formula & space group & functional & plasma energy [eV] & Fermi-surface rms average of v$_{F}$ [×10⁵ m/s] & ρ$_{0}$ × λ [×10⁻¹⁶ Ω m²] & lowest plasma frequency ω$_{p}$ [eV] & largest principal plasma frequency [eV] & ρλ product along the best axis [×10⁻¹⁶ Ω m²] \\
\hline
Ti2Ni9In & P4/mmm & r2SCAN & 2.41 & 2.43 & 25.8 & 2.24 & 2.49 & 24.1 \\
AlRu$_{5}$Si$_{4}$ & P4/mmm & r2SCAN & 5.30 & 9.06 & 16.5 & 4.48 & 5.67 & 14.6 \\
Ga$_{3}$Mo$_{2}$Y$_{4}$C$_{3}$ & C2/c & r2SCAN & 2.65 & 3.27 & 24.5 & 1.55 & 3.11 & 18.5 \\
Rh$_{5}$TiP & P4/mmm & r2SCAN & 4.77 & 4.92 & 11.7 & 4.64 & 5.03 & 10.7 \\